DFT results

Task: estimate the DFT-HSE06 result for the C_O–Y_Zr complex in baddeleyite (ZrO2) (charge 0, spin 1/2, on the O site with 3 Zr at a mean 2.09 Å, about C1 symmetry, nucleus: O with 3 Zr at 2.07 to 2.10 Å, 2.77 Å from the atom with the most spin).
Answer: p-projected spin magnetization within the atom's PAW sphere 0.020 electrons

Task: estimate the DFT-HSE06 result for the F_O–Ge_Al complex in α-Al2O3 (charge +1, spin 1/2, about C1 symmetry, nucleus: O with 3 Al at 1.85 to 1.98 Å and 1 Ge at 2.13 Å, 2.13 Å from the atom with the most spin) (remark: this charge is never the stable one).
Answer: p-projected spin magnetization within the atom's PAW sphere 0.069 electrons